First-principles data

| compound | symmetry | theory | remark | computed smallest direct gap [eV] |
|---|---|---|---|---|
| Ca4Au2AsP | P2/m | HSE06 | - | 0.428 |
| monoclinic InGaB<sub>2</sub>As<sub>3</sub>Sb | Cm, #8 | HSE06 | doubtful | 0.339 |